Calculated properties

Task: estimate the DFT (PBE) result for a neutral Sb-on-Sn antisite in a sheet of SnSb2Te4 (28-atom supercell).
Answer: WF 4.1 eV

Task: estimate the DFT (PBEsol) result for the (10-10) face of ω-Ti (d_slab = 6.6 Å).
Answer: WF 3.6 eV
As measured, Ti (P63/mmc) has a work function of 4.33 eV (clean surface in vacuum).

Q: What does AM05 give for the (110) face of GeNiSi [No. 216] (d_slab = 7.9 Å)?
A: The WF is 4.6 eV.

Task: estimate the PBE+D3(BJ) result for a 2D sheet of NbSeTe [No. 186] (number of layers: 3) (remark: doubtful).
Answer: WF 5.2 eV